Computed values

the HfZrN2 (010) surface (C2/m) (thickness t = 8.1 Å) was studied in PBE, where its mean nearest-neighbour distance equals 2.178 angstrom, its film thickness (nucleus to nucleus) equals 6.268 angstrom and its closest atom–atom distance equals 2.136 angstrom. The (10-10) surface of Sc2InAl3N6 (P31m) (14.8 Å film) was studied in PBEsol, where its mean nearest-neighbour distance equals 1.923 angstrom, its film thickness (nucleus to nucleus) equals 13.48 angstrom and its closest atom–atom distance equals 1.814 angstrom. A free-standing 2D crystal of NbWS2Se2 (Cm) (1-layer slab) was studied in PBE+D3(BJ), where its mean nearest-neighbour distance equals 2.464 angstrom, its thickness between the outermost atoms equals 3.269 angstrom, its lattice parameter along the a axis equals 3.307 angstrom and its cell parameter along the b axis equals 5.738 angstrom. the LaSO (110) surface (Cmce) (thickness t = 13.4 Å) was studied in r²SCAN, where its mean nearest-neighbour distance equals 2.234 angstrom, its film thickness (nucleus to nucleus) equals 12.69 angstrom and its closest atom–atom distance equals 2.097 angstrom. A free-standing 2D crystal of InSbSeSTe was studied in PBEsol, where its mean nearest-neighbour distance equals 2.758 angstrom, its thickness between the outermost atoms equals 6.646 angstrom, its lattice parameter along the a axis equals 6.904 angstrom, its cell parameter along the b axis equals 11.98 angstrom, its mean separation ⟨d⟩ between selenium and its 3 closest neighbors equals 2.833 angstrom and its mean separation ⟨d⟩ between sulfur and its 3 closest neighbors equals 2.654 angstrom. Within rev-vdW-DF2, a free-standing 2D crystal of PbSe (lead monoselenide) (Cmcm) (1-layer slab) is found to have a mean nearest-neighbour distance of 2.822 angstrom, a thickness between the outermost atoms of 2.849 angstrom and a lattice parameter along the a axis of 4.377 angstrom. the LuYOsAg (110) surface (F-43m) (thickness t = 7.2 Å) was studied in PBEsol, where its mean nearest-neighbour distance equals 2.876 angstrom, its film thickness (nucleus to nucleus) equals 4.981 angstrom and its closest atom–atom distance equals 2.755 angstrom. Within PBEsol, the FeIr3 (111) surface (Pm-3m) (thickness t = 6.5 Å) (remark: doubtful) is found to have a mean nearest-neighbour distance of 2.578 angstrom, a film thickness (nucleus to nucleus) of 4.220 angstrom and a closest atom–atom distance of 2.554 angstrom. the Hf3C2N (001) surface (Immm) (thickness t = 9.7 Å) was studied in PBEsol, where its mean nearest-neighbour distance equals 2.209 angstrom, its film thickness (nucleus to nucleus) equals 8.023 angstrom and its closest atom–atom distance equals 2.148 angstrom. the FeB-type YNi (010) surface (thickness t = 10.3 Å) was studied in PBE, where its mean nearest-neighbour distance equals 2.609 angstrom, its film thickness (nucleus to nucleus) equals 8.117 angstrom and its closest atom–atom distance equals 2.396 angstrom. Within r2SCAN+D3(BJ), a free-standing 2D crystal of NbWS2Te2 (Cm) (2 layers thick) is found to have a mean nearest-neighbour distance of 2.525 angstrom, a thickness between the outermost atoms of 9.830 angstrom and an average interlayer spacing of 6.447 angstrom. A slab model of the (001) surface of MgCuAl2 (ca. 7 Å thick, outermost aluminum exchanged for thallium) was studied in PBEsol, where its mean nearest-neighbour distance equals 2.638 angstrom, its thickness between the outermost atoms equals 7.431 angstrom and its distance from a substituted site to the nearest host atom in the film equals 2.928 angstrom. the SrAgCuSi (11-20) surface (R3m) (thickness t = 8.4 Å) was studied in LDA, where its mean nearest-neighbour distance equals 2.565 angstrom, its film thickness (nucleus to nucleus) equals 6.609 angstrom and its closest atom–atom distance equals 2.324 angstrom. Within LDA, the Ga3P2Sb (11-20) surface (P3m1) (thickness t = 7.9 Å) is found to have a mean nearest-neighbour distance of 2.367 angstrom, a film thickness (nucleus to nucleus) of 7.170 angstrom and a closest atom–atom distance of 2.300 angstrom. the Sc3Ga2N5 (100) surface (C2/m) (thickness t = 3.5 Å) was studied in LDA, where its mean nearest-neighbour distance equals 2.004 angstrom, its film thickness (nucleus to nucleus) equals 2.939 angstrom and its closest atom–atom distance equals 1.950 angstrom. the InGaSbAs (11-20) surface (P3m1) (thickness t = 8.7 Å) was studied in PBE, where its mean nearest-neighbour distance equals 2.572 angstrom, its film thickness (nucleus to nucleus) equals 7.129 angstrom and its closest atom–atom distance equals 2.449 angstrom. Within LDA, the InGaNAs (11-20) surface (R3m) (thickness t = 5.6 Å) is found to have a mean nearest-neighbour distance of 2.058 angstrom, a film thickness (nucleus to nucleus) of 4.525 angstrom and a closest atom–atom distance of 1.830 angstrom. The (100) surface of TiNbO4 (Cmmm) (6.6 Å film) was studied in PBEsol, where its mean nearest-neighbour distance equals 1.895 angstrom, its film thickness (nucleus to nucleus) equals 6.219 angstrom and its closest atom–atom distance equals 1.806 angstrom. Within PBEsol, a slab model of the (110) surface of NiAl (nickel monoaluminide) (ca. 14 Å thick, outermost aluminum exchanged for germanium) is found to have a mean nearest-neighbour distance of 2.463 angstrom, a thickness between the outermost atoms of 12.34 angstrom and a distance from a substituted site to the nearest host atom in the film of 2.484 angstrom. The (100) surface of Hf5C2N3 (R-3m) (11.1 Å film) was studied in PBE, where its mean nearest-neighbour distance equals 2.179 angstrom, its film thickness (nucleus to nucleus) equals 10.17 angstrom and its closest atom–atom distance equals 2.001 angstrom. Within rev-vdW-DF2, a free-standing 2D crystal of NiTiO2Br2 (Pmm2) (2 layers thick) is found to have a mean nearest-neighbour distance of 2.144 angstrom, a thickness between the outermost atoms of 13.57 angstrom and an average interlayer spacing of 8.217 angstrom. the W3Re (010) surface (Immm) (thickness t = 6.6 Å) was studied in r²SCAN, where its mean nearest-neighbour distance equals 2.671 angstrom, its film thickness (nucleus to nucleus) equals 4.377 angstrom and its closest atom–atom distance equals 2.608 angstrom. A slab model of the (10-10) surface of InGaAlAs3 (thickness: approx. 7 Å, indexing: ordered cell, substitution: P for outermost As) was studied in PBEsol, where its mean nearest-neighbour distance equals 2.395 angstrom, its thickness between the outermost atoms equals 5.184 angstrom and its distance from a substituted site to the nearest host atom in the film equals 2.270 angstrom. Within PBEsol, the YAlInN3 (11-20) surface (P3m1) (thickness t = 6.5 Å) is found to have a mean nearest-neighbour distance of 2.039 angstrom, a film thickness (nucleus to nucleus) of 5.276 angstrom and a closest atom–atom distance of 1.857 angstrom.